Calculated properties

Calculations on Nb_Zr in a-Zr41Si11N48 (mean of the per-site values) with RPBE on r2SCAN geometries (remark: not checked against measurements; a learned potential made the glass; some hops don't start from their lowest state; the electronic state varies in some hops; sites were chosen for an easy hop of the host's atom) yield a vacancy exchange barrier with a neighboring Zr vacancy of 1.91 eV.